At the HSE06@PBE level, ordered GaSe0.5S0.5 (P3m1) ((0001) in-plane biaxial strain of -3%) shows a calculated min. direct gap of 2.667 eV.